Computed values

According to Boltzmann equation in r²SCAN+rVV10, with Hg's mass set to 112.4, CdHg2Te2S in Cmc2_1 (temperature: 300, mass of: Hg, mass: 112.4) has a mean width of the phonons, as a share of their frequency, at 300 K by the Boltzmann equation in r2SCAN, with one element's mass changed of 9.43 %.
According to Boltzmann equation in r²SCAN, with Ac's mass set to 164.9, Ac6NpO12 in R-3 (temperature: 300, grain: 50, mass of: Ac, mass: 164.9) has a mean width of the phonons, as a share of their frequency, at 300 K by the Boltzmann equation in r2SCAN, with one element's mass changed of 2.15 %, a share of the lattice thermal conductivity that is tunnelling between modes at 300 K by the Boltzmann equation in r2SCAN, with one element's mass changed of 8.16 %, a share of the heat-carrying phonons' scattering that is by four-phonon collisions at 300 K by the Boltzmann equation in r2SCAN, with one element's mass changed of 4.2 % and a free path beyond which half of the heat is carried at 300 K by the Boltzmann equation in r2SCAN, with one element's mass changed of 47.9 nm.
According to Boltzmann equation in r²SCAN+rVV10, with Br's mass set to 127.6, Ba4Se3Br in I4/mmm (temperature: 300, grain: 20, mass of: Br, mass: 127.6) has a mean width of the phonons, as a share of their frequency, at 300 K by the Boltzmann equation in r2SCAN, with one element's mass changed of 1.00 %, a share of the lattice thermal conductivity that is tunnelling between modes at 300 K by the Boltzmann equation in r2SCAN, with one element's mass changed of 1.00 %, a share of the heat-carrying phonons' scattering that is by four-phonon collisions at 300 K by the Boltzmann equation in r2SCAN, with one element's mass changed of 17.0 % and a free path beyond which half of the heat is carried at 300 K by the Boltzmann equation in r2SCAN, with one element's mass changed of 40.4 nm.
At the Boltzmann equation in r²SCAN+rVV10, with Ga's mass set to 200 level, GaPr3Te2 in C2/m (temperature: 300, mass of: Ga, mass: 200.0) shows a mean width of the phonons, as a share of their frequency, at 300 K by the Boltzmann equation in r2SCAN, with one element's mass changed of 0.50 %, a share of the lattice thermal conductivity that is tunnelling between modes at 300 K by the Boltzmann equation in r2SCAN, with one element's mass changed of 2.00 %, a share of the heat-carrying phonons' scattering that is by four-phonon collisions at 300 K by the Boltzmann equation in r2SCAN, with one element's mass changed of 11.0 % and a free path beyond which half of the heat is carried at 300 K by the Boltzmann equation in r2SCAN, with one element's mass changed of 49.3 nm.
At the Boltzmann equation in r²SCAN, with Te's mass set to 45 level, Sc2SiTe in I4_1/amd (temperature: 300, mass of: Te, mass: 45.0) shows a mean width of the phonons, as a share of their frequency, at 300 K by the Boltzmann equation in r2SCAN, with one element's mass changed of 1.10 %, a share of the lattice thermal conductivity that is tunnelling between modes at 300 K by the Boltzmann equation in r2SCAN, with one element's mass changed of 2.00 %, a share of the heat-carrying phonons' scattering that is by four-phonon collisions at 300 K by the Boltzmann equation in r2SCAN, with one element's mass changed of 13.0 % and a free path beyond which half of the heat is carried at 300 K by the Boltzmann equation in r2SCAN, with one element's mass changed of 25.5 nm.
According to Boltzmann equation in r²SCAN+rVV10, with Te's mass set to 64, La2GaTe in Cmcm (temperature: 300, mass of: Te, mass: 64.0) has a mean width of the phonons, as a share of their frequency, at 300 K by the Boltzmann equation in r2SCAN, with one element's mass changed of 1.61 %, a share of the lattice thermal conductivity that is tunnelling between modes at 300 K by the Boltzmann equation in r2SCAN, with one element's mass changed of 2.21 %, a share of the heat-carrying phonons' scattering that is by four-phonon collisions at 300 K by the Boltzmann equation in r2SCAN, with one element's mass changed of 9.7 % and a free path beyond which half of the heat is carried at 300 K by the Boltzmann equation in r2SCAN, with one element's mass changed of 34.4 nm.
According to Boltzmann equation in r²SCAN, with Al's mass set to 45, Li5AlO4 in Pbca (temperature: 300, mass of: Al, mass: 45.0) has a mean width of the phonons, as a share of their frequency, at 300 K by the Boltzmann equation in r2SCAN, with one element's mass changed of 1.97 %, a share of the lattice thermal conductivity that is tunnelling between modes at 300 K by the Boltzmann equation in r2SCAN, with one element's mass changed of 11.36 %, a share of the heat-carrying phonons' scattering that is by four-phonon collisions at 300 K by the Boltzmann equation in r2SCAN, with one element's mass changed of 3.5 % and a free path beyond which half of the heat is carried at 300 K by the Boltzmann equation in r2SCAN, with one element's mass changed of 35.0 nm.
According to Boltzmann equation in r²SCAN, with Lu's mass set to 27, Al3LuC3 in Pbca (temperature: 300, mass of: Lu, mass: 27.0) has a mean width of the phonons, as a share of their frequency, at 300 K by the Boltzmann equation in r2SCAN, with one element's mass changed of 3.09 %, a share of the lattice thermal conductivity that is tunnelling between modes at 300 K by the Boltzmann equation in r2SCAN, with one element's mass changed of 16.66 %, a share of the heat-carrying phonons' scattering that is by four-phonon collisions at 300 K by the Boltzmann equation in r2SCAN, with one element's mass changed of 15.4 % and a free path beyond which half of the heat is carried at 300 K by the Boltzmann equation in r2SCAN, with one element's mass changed of 28.8 nm.